hybrid DFT (HSE06) predicts that tetragonal CaMgLa4Zn6 (space group I4/mmm, #139) has a formation energy of -0.27 eV per atom.

r2SCAN+SOC gives rhombohedral Y4Zn3Ga (space group R-3m, #166) (remark: doubtful: it includes the strain energy of another functional's geometry) a formation energy of -0.48 eV per atom.

DFT (r2SCAN) gives tetragonal NiCu8 (space group I4/mmm, #139) a formation energy of 0.01 eV per atom.

DFT (LDA) gives TaNbMo2Co10Al2 (space group Imm2) (remark: doubtful: it includes the strain energy of another functional's geometry) a formation energy of -0.24 eV per atom.

DFT-PBEsol predicts that monoclinic ScNaNb2O7 (space group C2, #5) has a formation energy of -2.86 eV per atom.

MACE-MPA-0 (machine-learned potential) gives TiIrPt (space group P63/mmc) a formation energy of -0.77 eV per atom.

hybrid DFT (HSE06) predicts that CaScHf2N4 (space group Imma) (remark: doubtful: it includes the strain energy of another functional's geometry) has a formation energy of -1.79 eV per atom.

optPBE-vdW gives Cu8TiPt2 (space group Cm) (remark: doubtful: it includes the strain energy of another functional's geometry) a formation energy of -0.13 eV per atom.

PET-OMAD-S (machine-learned potential) predicts that hexagonal Zr2Ge (space group P-62m, #189) has a formation energy of -0.77 eV per atom.

DFT (r2SCAN) predicts that tetragonal Ti4Fe2PdPtSb4 (space group I-4, #82) has a formation energy of -0.65 eV per atom.

DFT-PBEsol predicts that rhombohedral V2CS (space group R-3m, #166) has a formation energy of -0.79 eV per atom.

DFT-PBEsol gives tetragonal PtIn5 (space group I4/mcm, #140) a formation energy of -0.21 eV per atom.